Calculated properties

Formula; Symmetry; Method; Result
vaesite (nickel disulfide); -; r2SCAN meta-GGA; "mean Bader basin volume (Ni) 10.4 Å³; mean Bader basin volume (S) 17.9 Å³"
Y4IrGe8; Pmm2; r2SCAN meta-GGA; "mean Bader basin volume (Y) 15.7 Å³; mean Bader basin volume (Ir) 22.8 Å³; mean Bader basin volume (Ge) 23.2 Å³"
Ge2In3IrY3; P-62m, no. 189; r2SCAN meta-GGA; "mean Bader basin volume (Y) 16.6 Å³; mean Bader basin volume (Ir) 26.3 Å³; mean Bader basin volume (In) 21.5 Å³; mean Bader basin volume (Ge) 28.6 Å³"
Cl9Cs3Eu2; P-3m1, no. 164; r2SCAN+rVV10; "mean Bader basin volume (Cs) 38.8 Å³; mean Bader basin volume (Eu) 16.6 Å³; mean Bader basin volume (Cl) 33.8 Å³"
C24H16HgMn2N4S6Sb2; P-1; r2SCAN+rVV10; "mean Bader basin volume (N) 13.2 Å³; mean Bader basin volume (H) 6.6 Å³; mean Bader basin volume (Mn) 11.4 Å³; mean Bader basin volume (Hg) 26.8 Å³; mean Bader basin volume (C) 9.9 Å³; mean Bader basin volume (Sb) 26.4 Å³"
Mg3Pd12Cu; P4/mmm; r2SCAN meta-GGA; "mean Bader basin volume (Mg) 5.3 Å³; mean Bader basin volume (Pd) 17.6 Å³; mean Bader basin volume (Cu) 11.3 Å³"
AgCl2Cs; P4/nmm, no. 129; r2SCAN+rVV10; "mean Bader basin volume (Cs) 37.8 Å³; mean Bader basin volume (Ag) 20.1 Å³; mean Bader basin volume (Cl) 31.1 Å³"
C13H11F6N4P; P21/m, no. 11; r2SCAN+rVV10; "mean Bader basin volume (C) 9.9 Å³; mean Bader basin volume (H) 5.6 Å³; mean Bader basin volume (P) 2.1 Å³; mean Bader basin volume (N) 13.6 Å³; mean Bader basin volume (F) 14.4 Å³"